{"formula": "tetragonal Co2HfSi2", "sg": "I4/mmm", "xc": "AM05", "density of states within about 0.2 eV of the Fermi energy [states/eV per atom]": 0.511}
{"formula": "Ag2HgGaF6", "sg": "C2/m", "xc": "hybrid DFT (HSE06)", "remark": "doubtful: it relaxed to a cell whose proportions differ from the given one's by over 8%", "calculated electronic band gap [eV]": 0.00}
{"formula": "Ge2STe3", "sg": "Cm", "case": "+0.8% biaxial strain in the (001) plane", "xc": "rVV10", "remark": "doubtful: a label or description may not fit the structure that was computed", "calculated electronic band gap [eV]": 0.00}
{"formula": "BaCu2Al", "sg": "R-3m", "case": "+2.25% uniaxial strain along [0001], other dimensions held", "xc": "DFT (LDA)", "lowest optical phonon frequency at Γ (imaginary shown as negative) [1/cm]": 57.55}
{"formula": "cubic K2CdZnF6", "sg": "Fm-3m", "xc": "DFT (r2SCAN)", "lowest optical phonon frequency at Γ (imaginary shown as negative) [1/cm]": -69.07}
{"formula": "ErPtBi", "sg": "F-43m", "xc": "WC", "net magnetic moment μ [μB per atom]": 0.89}
{"formula": "orthorhombic Ga3BP3Sb", "sg": "Amm2", "xc": "r²SCAN+D3(BJ)", "E_form [eV per atom]": -0.28}
{"formula": "orthorhombic FePt5", "sg": "Cmmm", "xc": "AM05", "V/N [A^3/atom]": 14.4}